DFT results

perovskite rubidium manganese fluoride | GGA-PBE (remark: not the ground state) | volume 15.9 Å3/atom
Ga3Al2P5 (R3m) | GGA-PBE | volume 20.9 Å3/atom